Computed values

orthorhombic AlGa$_{2}$ScN$_{4}$ (Cmmm)
functional: TPSS
calculated VBM–CBM gap: 0.45 eV

Co2AlSi (Fm-3m), -0.8% biaxial strain in the (110) plane
functional: HISS
D(E) averaged from about 0.2 eV below to about 0.2 eV above E$_{F}$: 0.180 states/eV per atom
spin polarization ratio near the Fermi energy: 23.21 %
highest spin moment of any atom: 0.959 Bohr magnetons
strain energy E$_{s}$: 2.022 meV/atom
average of the two in-plane principal stresses (tension taken as positive): -3.805 GPa

AlVO4 (Cmcm)
functional: DFT-PBEsol
min. optical phonon freq. at Γ (imag. as negative): 179.6 cm⁻¹
⟨ε$_{∞}$⟩: 4.122
polarization-averaged long-wavelength refractive index: 2.030

tetragonal InZn$_{2}$AgSe$_{4}$ (I-42m)
functional: PET-MAD-S 1.6 (machine-learned potential)
elastic tensor component C$_{44}$: 27.59 GPa
ν$_{VRH}$: 0.338
isotropic aggregate V$_{P}$: 3.835 km s⁻¹
v$_{t}$ (polycrystal): 1.899 km s⁻¹
elastic Debye temperature θ$_{D}$: 216.4 K

orthorhombic InNa$_{3}$P$_{2}$ (Ibam), -3% biaxial strain in the (001) plane
functional: r2SCAN+D3(BJ)-ATM
min. optical phonon freq. at Γ (imag. as negative): 25.21 cm⁻¹
⟨ε$_{∞}$⟩: 6.746
polarization-averaged long-wavelength refractive index: 2.597

tetragonal ordered Sr$_{0.5}$Ca$_{1.5}$Ga (P4mm)
functional: PET-MAD-S 1.6 (machine-learned potential)
atomic volume: 32.0 Å³ per atom

Y2Rh2Sb (Immm)
functional: DFT-PBEsol
atomic volume: 20.6 Å³ per atom

NiCu2Al (F-43m)
functional: EAM (force field)
remark: without LO-TO splitting
highest phonon wavenumber at q = 0 (without LO–TO splitting): 278 cm⁻¹

TaPt2S3Se3 (P3m1), -0.8% uniaxial strain along [1-100]
functional: rMS-RPBEl
D(E) averaged from about 0.2 eV below to about 0.2 eV above E$_{F}$: 0.233 states/eV per atom

monoclinic Pd$_{3}$CoFe$_{2}$ (P2/m)
functional: HSE12s
calculated VBM–CBM gap: 0.00 eV

rhombohedral PbIn$_{2}$BaCl$_{6}$ (R3), on the lattice of SrIn2PbCl6
functional: DFT-r2SCAN
remark: without LO-TO splitting
highest phonon wavenumber at q = 0 (without LO–TO splitting): 235 cm⁻¹

orthorhombic WZrSi (Pnma)
functional: HISS
D(E) averaged from about 0.4 eV below to about 0.4 eV above E$_{F}$: 0.302 states/eV per atom